Calculated properties

The (001) surface of hexagonal La2O3 (space group P-3m1) (6.0 Å film) was studied in PBEsol, where its mean NN distance equals 2.408 Å, its slab thickness between the outermost nuclei equals 4.163 Å and its shortest interatomic contact equals 2.336 Å. a ThCu2Si2(100) slab (space group P4/nmm, #129) (slab thickness = 4.1 Å) was studied in r2SCAN, where its mean NN distance equals 2.452 Å, its slab thickness between the outermost nuclei equals 2.655 Å and its shortest interatomic contact equals 2.310 Å. A freestanding sheet of ZrSSe (space group R3m, #160) (number of layers: 1) was studied in PBE+D3(BJ), where its mean NN distance equals 2.617 Å, its thickness between the outermost atoms equals 3.262 Å and its a equals 3.597 Å. Within r2SCAN, a 2H-aluminum nitride(10-10) slab (slab thickness = 16.3 Å) is found to have a mean NN distance of 1.852 Å, a slab thickness between the outermost nuclei of 14.24 Å and a shortest interatomic contact of 1.760 Å. a gold(111) slab (space group Fm-3m, #225) (slab thickness = 16.8 Å) was studied in PBE, where its mean NN distance equals 2.952 Å, its slab thickness between the outermost nuclei equals 14.52 Å and its shortest interatomic contact equals 2.952 Å. The (110) surface of Ra (space group Im-3m) (10.7 Å film) was studied in r2SCAN, where its mean NN distance equals 4.499 Å, its slab thickness between the outermost nuclei equals 7.298 Å and its shortest interatomic contact equals 4.499 Å. an α-TiPt(100) slab (slab thickness = 6.9 Å) was studied in PBE, where its mean NN distance equals 2.691 Å, its slab thickness between the outermost nuclei equals 4.703 Å and its shortest interatomic contact equals 2.653 Å. Within r2SCAN, a WTiO4(100) slab (space group Pmn21, #31) (slab thickness = 7.1 Å) is found to have a mean NN distance of 1.881 Å, a slab thickness between the outermost nuclei of 5.818 Å and a shortest interatomic contact of 1.830 Å. a platinum digermanide(001) slab (space group Pnnm, #58) (slab thickness = 5.8 Å) was studied in r2SCAN, where its mean NN distance equals 2.426 Å, its slab thickness between the outermost nuclei equals 4.180 Å and its shortest interatomic contact equals 2.411 Å. A film with its surfaces parallel to the (101) planes of NiFe (~10 Å thick ({111} of the parent cubic lattice), outermost Fe replaced by Al) was studied in PBEsol, where its mean NN distance equals 2.450 Å, its thickness between the outermost atoms equals 8.322 Å and its nearest-neighbour separation between a substitutional atom and the host film equals 2.482 Å. a NiCuAl2(110) slab (space group P4/mmm, #123) (slab thickness = 4.1 Å) was studied in PBEsol, where its mean NN distance equals 2.462 Å, its slab thickness between the outermost nuclei equals 2.141 Å and its shortest interatomic contact equals 2.432 Å. Within PBEsol, a HfPt2Se5Te(010) slab (space group Cm, #8) (slab thickness = 7.5 Å) is found to have a mean NN distance of 2.470 Å, a slab thickness between the outermost nuclei of 7.356 Å and a shortest interatomic contact of 2.386 Å.